The (010) surface of NiAsP in Pca21 (11.1 Å film) was studied in DFT (PBEsol), where its mean distance to the nearest neighbour equals 2.233 Å, its distance between the film's outermost nuclei equals 9.149 Å and its shortest distance between two atoms equals 2.177 Å.
Neutral antisite nickel on the antimony sublattice in half-Heusler ScNiSb (vs. pure elements, 24 atoms/cell) was studied in r²SCAN+rVV10 (remark: doubtful: it includes the strain energy of another functional's geometry), where its formation energy equals 4.07 eV.
The (001) surface of diamond cubic Si in Fd-3m (8.2 Å film, hydrogen-capped) was studied in DFT (PBE), where its electron affinity equals 3.66 eV.
S substituting for N (next to 6 Zr) in HfZr3N4 in Pm-3m (1 in 32) was studied in DFT (r2SCAN) (remark: doubtful), where its substitution energy equals 2.57 eV.